Calculated properties

r2SCAN with HSE06 band edges + a polaron self-interaction correction predicts that Ba substituting for Al in ordered In$_{0.25}$Al$_{0.75}$P (P-43m) (chemically ordered alloy) (remark: such peaks were too low in GaN; this method missed its lab check on levels) has a peak photon energy emitted if electron capture by the 0 charge state is radiative of 1.04 eV.
r2SCAN with HSE06 band edges gives Fe substituting for Sc in cubic Sc$_{2}$O$_{3}$ (8a site, CN = 6 (O), d$_{avg}$ = 2.12 Å) (remark: such peaks were too low in GaN; this method missed its lab check on levels) a peak emission energy E$_{em}$ for hole capture at charge -1 (if radiative) of 2.75 eV.